[MACE-MPA-0+D3(BJ) (machine-learned potential)] tetragonal hafnium oxide, under 2 GPa pressure: lowest Γ-point phonon frequency excluding acoustic modes (imaginary reported as negative) = 92.05 cm-1